- columbite titania, -1.5% biaxial strain in the (010) plane: Buckingham (force field) strain energy per atom 5.302 meV per atom, half-trace of the in-plane stress tensor (compression negative) -5.712 GPa
- Pb5C3Ge2 (P3m1): PET-MAD-S 1.6 (machine-learned potential) average volume per atom 23.9 Å^3/atom
- ordered Ga0.5Al0.5As0.5Sb0.5 (R3m), +3% biaxial strain in the (0001) plane: GGA-PBEsol out-of-plane strain normal to (0001) -1.449 %
- Ag5CuSn2 (Pmm2), -1.5% uniaxial strain along [100]: PBE+D3(BJ) average DOS within approximately ±0.2 eV of the Fermi level 0.281 states/eV per atom
- ordered Ga0.75Al0.25N (P3m1): GFN1-xTB (tight binding) average volume per atom 12.8 Å^3/atom
- Co2PtNi (C2/m), +2.4% biaxial strain in the (001) plane: EAM (force field) average volume per atom 11.9 Å^3/atom
- BaNi2P2 (I4/mmm), +2% biaxial strain in the (001) plane: PBEsol+SOC average DOS within approximately ±0.2 eV of the Fermi level 0.721 states/eV per atom
- CaCdAsBr (Pmm2): HSE06@PBE calculated Eg (direct) 2.062 eV